Calculated properties

With DFT-LDA, we obtain for perovskite-type BaTiO3 containing 4 K on Ba sites and 4 Ta on Ti sites per 8 formula units (SQS (one configuration), zero-stress relaxation, monoclinic Cc, pseudocubic a ≤ b ≤ c, single domain at 0 K, constant strain (clamped)) (remark: the same calculation in r2SCAN+rVV10 missed its lab check; the cell is polar, so this may be a frozen ferroelectric's response) a lowest principal static permittivity of 69.8, a middle principal static permittivity of 79.1 and a highest principal static permittivity of 108.